Computed values

At the r²SCAN level, ZrPt2S4Te2 [C2/m] shows an a of 18.57 Å, a lattice parameter b of 3.621 Å, a c-axis length of 6.589 Å, a density ρ of 6.497 g/cm^3, an average nearest-neighbor distance of 2.498 Å and a conventional unit-cell parameter β of 93.73 degrees.
At the GW (G0W0 from r2SCAN) level, C4H4TlI3N2 [P-1] (-1.5% uniaxial strain along [010]) shows a calculated VBM–CBM gap of 3.91 eV.